Computed values

single interstitial Al atom in a-SiBCN:H with 8% H, mean over cells' lowest sites; r²SCAN (remark: not checked against measurements; the glass is a bond-switching model; the guest binds to a flaw of the glass in some cells; a charge between them is left out, as it didn't stay on the guest; inside a band); transition level above valence band (+3/+1) -0.04 eV